First-principles data

HSE06-D3(BJ)//r2SCAN+rVV10 run on amorphous SiO2 surface bearing 4.1 OH groups per nm², reaction HCOOH → O2CH* + H* (by O-H scission, opening one of the surface's Si-O bonds), supercell area of 1.45 nm² (remark: r2SCAN+rVV10 missed its lab check on barriers; a lower path may exist; one patch of a glass that a learned potential made; the slab has a lower form) finished: activation barrier relative to the adsorbed state = 1.29 eV, TS energy relative to separated reactants = 0.39 eV
r2SCAN+rVV10 run on (110) surface of silicon with every outermost atom terminated by a single hydrogen atom, etch step (*Si)(*SiH)2SiH + H2O(g) → (*Si)(*SiH)SiH(OH) + *SiH2 (H2O breaking the Si-Si chain bond), in-plane cell area of 1.25 nm² (remark: this method missed its lab check on barriers) finished: Ea (from the adsorbed state) = 1.83 eV, barrier height relative to the separated reactants = 1.68 eV, backward barrier = 1.47 eV, largest energy rise from any state to a later one on the reaction profile (overall barrier) = 1.83 eV
HSE06-D3(BJ)//r2SCAN+rVV10 run on β-Si3N4(0001) with mixed OH/NH termination (6.0 and 6.0 groups per nm², respectively), reaction O-H* + MoO2(acac)2 → O-MoO(OH)(acac)2* (MoO2(acac)2 = bis(acetylacetonato)dioxomolybdenum), supercell area of 1.50 nm² (remark: r2SCAN+rVV10 missed its lab check on barriers; a higher saddle may lie on the way; an unconfirmed saddle; the slab has a lower form) finished: activation barrier relative to the adsorbed state = 1.50 eV, TS energy relative to separated reactants = 0.03 eV
RPBE//r2SCAN+rVV10 run on 2×1-reconstructed Si0.5Ge0.5(100) surface, one F per dimer atom, etch step F(g) → F (on its neighbour Ge), with none of the surface's bonds parted (the first reaction of F• near the Ge-Ge back bond of (*Ge)GeF3; once the site has reacted with 2 F2), cell area 1.22 nm² (remark: r2SCAN+rVV10 missed its lab check on barriers; a barrierless path may exist; a lower path may exist; another bond may react more easily; its electronic state is in doubt; one random arrangement of the alloy; semilocal DFT tends to lower or remove radicals' barriers; the etchant has already bound at the start; the saddle may be that of another motion) finished: forward activation energy, relative to the initial state (IS) = 0.70 eV, TS energy relative to separated reactants = -2.73 eV